Calculated properties

[PET-OMAD-S (machine-learned potential)] TiNbRu₄Al₂ (P4/mmm, tetragonal), (001) biaxial strain, ε = +1%: V/N = 14 Å3/atom